W(110) + (2×1)-O(3-fold hollow) at θ = 1/2, reaction MoF6 → MoF5* + F*, 1.13 nm² cell by r2SCAN+rVV10 (remark: this method missed its lab check on barriers) -> transition-state energy (relative to the separated reactants) -1.81 eV
a-Al2O3 (7.2 OH/nm²), reaction MoOF4 → MoOF3* + F* (with one of the surface's OH pulled off it and onto the Mo), 1.11 nm² cell by rev-vdW-DF2//r2SCAN+rVV10 (remark: r2SCAN+rVV10 missed its lab check on barriers; one patch of a glass that a learned potential made; the slab has a lower form) -> transition-state energy (relative to the separated reactants) -0.44 eV